Computed values

A Zn atom (bonded to 4 O; 3.79 Å from the defect) at an O vacancy (charge 0; the missing O was bonded to 2 In and 1 Ga; nearest metals In at 1.7 Å, In at 1.8 Å, Ga at 2.4 Å, Ga at 3.5 Å and In at 3.7 Å) in InGaZnO4 (amorphous, quench rate = 270 K/ps) was studied in r²SCAN (remark: such values missed their lab check; a learned potential made the glass; includes a lasting rearrangement of the glass), where its ⁶⁷Zn NQCC (C_Q) equals 20.7 MHz and its ηQ equals 0.39.
A Zn atom (bonded to 4 O at 1.93 to 2.00 Å) in a-In–Ga–Zn–O with cation ratio In:Ga:Zn = 1:1:4 (pristine, quenched model 4) was studied in HSE06 on r2SCAN geometries (remark: such values missed their lab check; a learned potential made the glass; the sign means little, as η is near 1), where its ⁶⁷Zn NQCC (C_Q) equals 9.8 MHz.
Within r2SCAN with semicore states, a Zn atom (bonded to 4 O at 1.92 to 2.06 Å) in a-In–Ga–Zn–O with cation ratio In:Ga:Zn = 2:1:1 (pristine, quenched model 6) (remark: such values missed their lab check; a learned potential made the glass) is found to have a ⁶⁷Zn NQCC (C_Q) of 13.9 MHz.